First-principles data

According to r2SCAN, PtPdBaAs2 (space group I4/mmm) has a 5d-projected local density of states at the Fermi level per eV per barium atom of 0.27, a 4d-projected local density of states at the Fermi level per eV per palladium atom of 0.23, a 5d-projected local density of states at the Fermi level per eV per platinum atom of 0.34, a 4s-projected local density of states at the Fermi level per eV per arsenic atom of 0.047 and a 4p-projected local density of states at the Fermi level per eV per arsenic atom of 0.43.